Calculated properties

- amorphous InGaZnO4 (cooled at 270 K/ps), In atom (bonded to 6 O at 2.09 to 2.19 Å), defect-free, quenched sample 7: r²SCAN with semicore states (remark: such values missed their lab check, which had only other elements; a learned potential made the glass; the sign means little, as η is near 1) ¹¹⁵In nuclear quadrupole coupling constant (C_Q) 151 MHz
- In2O3 (amorphous), In atom (bonded to 6 O; 3.89 Å from the defect) at interstitial H (charge -1; as a hydroxyl; nearest metals In at 2.7 Å, In at 2.8 Å, In at 2.9 Å, In at 3.0 Å and In at 3.1 Å): r²SCAN (remark: such values missed their lab check, which had only other elements; a learned potential made the glass; it may ionize in a larger cell; metals trap two of the electrons, and in HSE06 such forms are almost never as stable as charge +1) ¹¹⁵In nuclear quadrupole coupling constant (C_Q) -86 MHz, quadrupole asymmetry parameter η 0.65